SnPt2Se6 in P-31m, sheet, 2 layers | r2SCAN | ionization potential (IP): 5.88 eV
CaAs2 in P21/m, (010) surface, 5.7 Å film | HSE06 | ionization potential (IP): 3.96 eV
KRbS₄Sb₂ in C2, No. 5, (100) slab, 15.2 Å thin film | TASK | ionization potential (IP): 4.66 eV
indium aluminum phosphide (InAl$_2$P$_3$) in #9, (010) surface, 17.8-Å-thick slab | rVV10 | ionization potential (IP): 5.62 eV